Simulation summary

Crystal & System & Functional & Remark & Result \\
\hline
rearranged form of amorphous HfO2 with F, then modified (O replaced by 2 F: 1.7 per nm²) & recoil ejection of HfF from the surface, HfF pushed outward along the surface normal as a whole, 5 Hf-O and 2 Hf-F bonds to the substrate, Hf 3.35 Å under the highest atom, 1.19 nm² surface cell, 0 K & PBEsol on r²SCAN geometries & not checked against measurements; a learned potential made the glass & frozen-fragment dissociation energy for loss of neutral HfF 19.95 eV \\
one-layer MoS$_{2}$ with 1.4 S atoms per nm² replaced by Cl & recoil ejection of Cl from the surface, outermost Cl atom with 3 Cl-Mo bonds to the surface, recoil along the outward surface normal, 1.40 nm² cell, 0 K & PBEsol on r²SCAN geometries & not checked against measurements & frozen-geometry removal energy E$_{rem}$ of neutral Cl 3.47 eV \\